DFT results

Crystal; Symmetry; Theory; tin 5p occupation number per atom; Centroid of the occupied Sn 5p PDOS (E_F = 0) [eV]
tetragonal ZrPt9Sn2; P4/mmm; r2SCAN; 2.5; -5.43